Computed values

Q: What does PBEsol give for wurtzite AlN co-doped with 25% Mg and 25% Hf on the cation sublattice, with the dopants filling adjacent basal planes one after another (variable-cell relaxation to zero stress, Al24Mg12Hf12N48 supercell) (remark: the same calculation in r2SCAN+rVV10 missed its lab check)?
A: The piezoelectric coupling coefficient kt^2 is 9.8 %.